{"formula": "Ag2TeI4", "sg": "I4/m, tetragonal", "case": "+1.6% biaxial strain in the (100) plane", "xc": "GFN1-xTB (tight binding)", "lowest q = 0 optical phonon frequency ν_opt (minus sign if imaginary) [cm^-1]": 37.03}
{"formula": "TaAu", "sg": "Cmcm, orthorhombic", "xc": "PBEsol", "lowest q = 0 optical phonon frequency ν_opt (minus sign if imaginary) [cm^-1]": 59.34}
{"formula": "Ba4O3", "sg": "P-43m, cubic", "case": "+1.2% biaxial strain in the (111) plane", "xc": "MACE-MPA-0 (machine-learned potential)", "lowest q = 0 optical phonon frequency ν_opt (minus sign if imaginary) [cm^-1]": 67.76}
{"formula": "CsLiPdF6", "sg": "P312, trigonal", "xc": "HSE06", "lowest q = 0 optical phonon frequency ν_opt (minus sign if imaginary) [cm^-1]": 45.53}